Computed values

Y4Zr3O12 [P-1, triclinic], P at the O position (P_O) (site 1 of 6), 1 in 24 by HSE06 → substitutional energy 7.02 eV
SnGeO4 [Pmmm], (001) surface, 9.8 Å film by HSE06 → surface energy per unit area 1.13 J/m2
ZrMn6AlSn5 [P-6m2, hexagonal] by BEEF-vdW → net magnetic moment μ 1.08 Bohr magnetons per atom
In3Ga2Al2P7 [R3m, rhombohedral], neutral In antisite on the Ga site (In_Ga) (site 2 of 2), 42-atom cell, from the pure elements by r²SCAN → formation enthalpy 0.19 eV
Mg5AuZn2 [I4/mcm, tetragonal], Hg at the Au position (Hg_Au), 12.5% Hg by r²SCAN → unit cell dimension a 6.996 Å, lattice parameter c 12.49 Å, mean distance between the dopant and its 10 nearest neighbours 3.005 Å, volume change per atom 0.522 %
RuCoNiAl3 [P3m1, trigonal], Pb at the Al position (Pb_Al) (next to 6 Al, 3 Co, 2 Ni and 3 Ru), 1 in 18 by r²SCAN → unit cell dimension a 4.123 Å, lattice parameter c 5.059 Å, mean distance between the dopant and its 14 nearest neighbours 2.762 Å, volume change per atom 2.603 %
triclinic CuWO4 [P-1], Sc substituting for W, 1 in 4 by r²SCAN (remark: not the ground state) → maximum atom-resolved spin moment 0.999 Bohr magnetons
(100) BaBF5 surface [Pmn21, orthorhombic], 9.9 Å film by r²SCAN → IP 8.33 eV
Rb2Cd2OSe2 [C2/m], (010) surface, 4.3 Å film by HSE06 → average nearest-neighbor distance 2.403 Å, film thickness t from the outermost nuclear positions 4.104 Å, shortest interatomic contact 2.086 Å
Rh4Co [C2/m, monoclinic] by PBEsol+DMFT → maximum long-time d-shell magnetic moment in the paramagnetic phase 0.941 Bohr magnetons, max. d-shell μ_inst 1.738 Bohr magnetons, quasiparticle mass renormalisation 1.673
In3Al3NP5 [P3m1, trigonal], Si at the Al position (Si_Al) (site 1 of 3), 1 in 9 by MS-B86bl → calculated energy gap between occupied and unoccupied states 0.000 eV
Rh [Fm-3m] by rev-vdW-DF2 → electronic DOS in a window of about ±0.4 eV centered on the Fermi energy 1.422 states/eV per atom
TiRu6Al5 [Cmmm, orthorhombic] by HSE06 → electronic DOS in a window of about ±0.4 eV centered on the Fermi energy 0.548 states/eV per atom
Cd2ZnS2Te [P3m1, trigonal], neutral vacancy on the Cd sublattice (V_Cd) (site 1 of 4), 36-atom cell by DSH (remark: doubtful: the k-mesh, or the interpolation on it, may be too coarse) → calculated largest eigenvalue gap in the neighborhood of the Fermi level 1.460 eV
Ba3SrV2O8 [Amm2, orthorhombic] by r²SCAN → formation enthalpy -3.00 eV/atom
TiPdNiAu [I-4m2, tetragonal] by HSE06 (remark: doubtful: it includes the strain energy of another functional's geometry) → formation enthalpy -0.48 eV/atom
CsMgAgSe2 [C2/m, monoclinic], neutral vacancy on the Ag sublattice (V_Ag), 30-atom cell, from the pure elements by HSE06 (remark: doubtful: it includes the strain energy of another functional's geometry) → formation enthalpy 1.57 eV
(100) Y2NBi surface [P4/nmm, tetragonal], 4.5 Å film by r²SCAN+rVV10 → conduction band minimum below the vacuum level 2.74 eV
CuHf2Bi3 [P-4m2, tetragonal], neutral Bi interstitial (Bi_i), 24-atom cell by optB88-vdW → electronic DOS in a window of about ±0.4 eV centered on the Fermi energy 0.453 states/eV per atom
SrPuO4 [R-3m, rhombohedral], neutral vacancy on the O sublattice (V_O) (10-fold site), 24-atom cell by HSE12s → M_tot per cell 10 Bohr magnetons, maximum atom-resolved spin moment 2.755 Bohr magnetons
Ge2N2O [Cmc21, orthorhombic], Re at the Ge position (Re_Ge), 12.5% Re by PBEsol → M_tot per cell 1 Bohr magnetons, maximum atom-resolved spin moment 0.402 Bohr magnetons
Ge3Si7C2 [Cm, monoclinic], B at the C position (B_C) (next to 2 Ge and 2 Si), 1 in 6 by r²SCAN → electronic DOS in a window of about ±0.4 eV centered on the Fermi energy 0.083 states/eV per atom
(11-20) Na2TiTeO6 surface [R-3, rhombohedral], 5.4 Å film by HISS → conduction band minimum below the vacuum level 2.77 eV
Sr2Cu3Ga4Ge [P-4m2, tetragonal], Si at the Ga position (Si_Ga) (site 1 of 3), 25% Si by r²SCAN → unit cell dimension a 4.185 Å, lattice parameter c 10.67 Å, mean distance between the dopant and its 4 nearest neighbours 2.466 Å, volume change per atom -2.242 %
(100) SnSi3 surface [Pmmn, orthorhombic], 6.0 Å film, hydrogen-capped by MS-B86bl → IP 4.92 eV
(110) Mg5ZnGa4 surface [P4/mmm, tetragonal], 9.3 Å film by LDA (remark: doubtful: it includes the strain energy of another functional's geometry) → surface energy per unit area 0.77 J/m2
(11-20) ZnMoN2 surface [P63/mmc, hexagonal], 5.8 Å film by SG4 (remark: doubtful: it includes the strain energy of another functional's geometry) → surface energy per unit area 2.74 J/m2
Pd7Sn [Fm-3m, cubic], Sb at the Sn position (Sb_Sn), 1 in 4 by r²SCAN → unit cell dimension a 7.921 Å, mean distance between the dopant and its 12 nearest neighbours 2.800 Å, volume change per atom 0.086 %
W3MoS2Se6 [Cm, monoclinic], Nb at the W position (Nb_W) (next to 6 Se), 1 in 6 by r²SCAN+D3(BJ) → substitutional energy -0.86 eV
Cu3SbS4 [Pmn21, orthorhombic], Ge at the S position (Ge_S) (site 3 of 3), 1 in 16 by HSE06 → electronic DOS in a window of about ±0.4 eV centered on the Fermi energy 0.119 states/eV per atom
Y2Ni2Ga [Immm, orthorhombic] by PET-OMat-S (machine-learned potential) → volume per atom 18.6 Å3/atom
YAu2 [I4/mmm, tetragonal], In at the Au position (In_Au), 1 in 18 by PET-OMat-S (machine-learned potential) → substitutional energy 0.81 eV